Computed values

Ge4Zn2O4Br3Cl in P1, at 4 GPa; evGW0@r²SCAN; theoretical bandgap 3.29 eV
La4PdO7 in C2/m; GGA-PBEsol; theoretical bandgap 0.31 eV